DFT results

Q: What does HSE12s give for Sc4AsBi3 [Cmmm]?
A: The electronic density of states near the Fermi level (within about 0.4 eV) is 0.140 states/eV per atom.

Q: What does optPBE-vdW give for GaHf4GeB2 [Amm2, #38]?
A: The electronic density of states near the Fermi level (within about 0.4 eV) is 0.569 states/eV per atom.